DFT results

formula	symmetry	functional	volume [Å³ per atom]
Pd2AuSn	Fm-3m	DFT-HSE06	16.8